Computed values

Crystal & Space group & System & Functional & Remark & Result \\
\hline
Mn3CuIn4 & I4/mmm & - & r2SCAN & not the ground state; doubtful & volume 18.2 Å³ per atom \\
MgZn2-type ZrRe2 & - & - & PBEsol & - & energy of formation -0.35 eV per atom \\
tetragonal W2RhAl5 & No. 123 & neutral vacancy on the Al sublattice (VAl) (next to 8 Al and 4 W), 32-atom host supercell & PBEsol & - & density of states within about 0.4 eV of the Fermi level 0.684 states/eV per atom \\
3R-LaCuO2 & - & Nb-on-La substitution (NbLa), 1 in every 8 substituted & SOGGA & doubtful: the moment doesn't fit the electron count, so bands are partly filled on this k-mesh & net spin moment of the cell 0.939 μB; largest spin moment on one atom 0.669 μB \\